DFT results

formula & space group & system & functional & result \\
\hline
YPdAu4 & Cmcm, no. 63 & - & SG4 & calculated band-gap energy 0.00 eV \\
Ge3STe2 & Cm, no. 8 & - & r2SCAN+rVV10 & calculated band-gap energy 0.64 eV \\
Ta3Ru & P4/mmm, no. 123 & +1.5% (001) biaxial strain & LDA & DOS within ~0.2 eV of E_F 0.481 states/eV per atom; mean Fermi speed 5.152 10⁵ m/s \\
lead(II) zirconate & Amm2, no. 38 & ε_[001] = -1.5%, uniaxial & HSE & calculated band-gap energy 3.68 eV \\